According to r²SCAN, a neutral Zn vacancy (site 1 of 2) in orthorhombic MgZn3F8 (Immm) (36-atom cell, chemical potentials of the pure elements) has an E_f of 8.98 eV.

At the PBEsol level, a neutral Al interstitial in InGaAlP3 (P3m1) (24-atom cell, from the pure elements) (remark: doubtful) shows an E_f of 2.41 eV.